[LAK on r2SCAN geometries] a-In–Ga–Zn–O with cation ratio In:Ga:Zn = 5:1:3, O atom (bonded to 2 In and 1 Ga; to 3 In and 1 Zn without the defect; 1.88 Å from the defect) at interstitial H (charge -1; as a hydroxyl; nearest metals In at 2.5 Å, In at 2.6 Å, In at 2.6 Å, In at 2.7 Å and Zn at 3.4 Å) (remark: such values missed their lab check; a learned potential made the glass; it may ionize in a larger cell; metals trap two of the electrons, and in HSE06 such forms are almost never as stable as charge +1; includes a lasting rearrangement of the glass): ¹⁷O quadrupolar coupling constant C_Q = 4.44 MHz
[ωB97X-D3(BJ)] encounter complex of TaF5 and HN(CH3)2 in the gas-phase protolysis yielding Ta(N(CH3)2)F4 and HF, in the singlet electronic state: tantalum–fluorine distance for the bond that the reaction cleaves = 1.90 Å, Mayer bond order for the tantalum–fluorine bond that undergoes cleavage in the reaction = 0.97, hydrogen–nitrogen distance for the bond that the reaction cleaves = 1.02 Å, Mayer bond order for the hydrogen–nitrogen bond that undergoes cleavage in the reaction = 0.95, separation of the tantalum and nitrogen atoms between which the reaction forms a bond = 2.31 Å, Mayer bond order of the Ta–N bond formed in the reaction = 0.45
[LAK ΔSCF on r2SCAN geometries] a-In–Ga–Zn–O with cation ratio In:Ga:Zn = 1:1:4, Zn atom (neighbours O at 1.95, 1.96 and 1.99 Å; H at 1.67 Å; nearest metal Zn at 2.79 Å; 1.67 Å from the defect) at interstitial H (charge -1; as H on metal; nearest metals Zn at 1.7 Å, Zn at 1.8 Å, Zn at 2.2 Å, Zn at 2.7 Å and Zn at 2.9 Å) (remark: not checked against measurements; a learned potential made the glass; usually not the lowest form at this charge; without the cell's charged background, about 0.2 eV higher per unit of positive charge): zinc 2p core-level binding energy minus its mean value in the film without defects = 0.09 eV
[hybrid DFT (HSE06)] ZrHfO4 (space group Pc, monoclinic), Al-on-Zr substitution neighboring a N-on-O substitution, ordered alloy, lowest-energy configuration for each charge state (remark: not checked against measurements): (+3/+1) CTL above the VBM = 2.06 eV, d(E_T − E_V)/dp, +3/+1 level = -3 meV/GPa, pressure coefficient of the depth of the (+3/+1) charge transition level below the conduction band edge = 14 meV/GPa